{"formula": "pristine (0001) facet of α-phase Al2O3", "case": "C atom (bonded to 3 H and Al, and to Al of the surface; one of 2 alike) of intact adsorbed AlMe2(OiPr), adsorption density 0.73 nm⁻²", "xc": "PBEsol ΔSCF on r²SCAN+rVV10 geometries", "remark": "not checked against measurements; at best metastable, as a reacted form is lower", "C 1s core-electron binding energy shift (ΔCEBE) relative to C attached to 3 H and Al in an isolated (CH3)2AlOCH(CH3)2 molecule [eV]": -0.08}
{"formula": "dried amorphous SiO2 substrate with exposed, strained silicon sites and 1.4 × 10¹⁴ free OH groups per cm²", "case": "C atom (bonded to 2 H, C and Si) of intact adsorbed (3-aminopropyl)triethoxysilane, adsorption density 0.69 nm⁻²", "xc": "PBEsol ΔSCF on r²SCAN+rVV10 geometries", "remark": "not checked against measurements; one small patch, and a learned potential made the glass; the surface is metastable, as it has a lower form", "core-level C 1s binding-energy shift (relative to C bonded to 2 H, C and Si in gaseous APTES) [eV]": 0.66}
{"formula": "hydroxylated monoclinic HfO2 (-111) facet with 2.3 terminal OH and 2.3 μ-OH groups per nm²", "case": "C atom (bonded to 3 H and N; one of 4 alike) of intact adsorbed Mo(NtBu)2(NMe2)2, adsorption density 0.57 nm⁻²", "xc": "r²SCAN ΔSCF on r²SCAN+rVV10 geometries", "remark": "not checked against measurements", "C 1s CLS relative to C bonded to 3 H and one N in free bis(tert-butylimido)bis(dimethylamido)molybdenum [eV]": -0.88, "initial-state part of the C 1s shift (relative to C bonded to 3 H and N in gaseous Mo(NtBu)2(NMe2)2) [eV]": 0.29, "final-state (screening) part of the C 1s shift (relative to C bonded to 3 H and N in gaseous Mo(NtBu)2(NMe2)2) [eV]": -1.17}
{"formula": "clean (10-10) surface of β-Si3N4", "case": "C atom (in CH3In; bonded to 3 H and In) of reacted InMe3 (split into CH3In (on N) and 2 × CH3 (on Si)), adsorption density 0.76 nm⁻²", "xc": "HSE06 ΔSCF on r²SCAN+rVV10 geometries", "remark": "not checked against measurements; other products may be lower", "C 1s core-level shift relative to C bonded to 3 H and In in gas-phase InMe3 [eV]": 1.51}
{"formula": "(0001) face of ruthenium with 25% of its hcp hollows filled by oxygen in a 2×2 superstructure", "case": "C atom (bonded to 3 H and N; one of 4 alike) of intact adsorbed Mo(NtBu)2(NMe2)2, adsorption density 0.57 nm⁻²", "xc": "r²SCAN ΔSCF on r²SCAN+rVV10 geometries", "remark": "not checked against measurements", "core-level C 1s binding-energy shift (relative to C bonded to 3 H and N in gaseous Mo(NtBu)2(NMe2)2, after adding the adsorbate-free surface's work function) [eV]": -0.82, "initial-state part of the C 1s shift (relative to C bonded to 3 H and N in gaseous Mo(NtBu)2(NMe2)2, after adding the adsorbate-free surface's work function) [eV]": 1.16, "final-state (screening) part of the C 1s shift (relative to C bonded to 3 H and N in gaseous Mo(NtBu)2(NMe2)2, after adding the adsorbate-free surface's work function) [eV]": -1.98}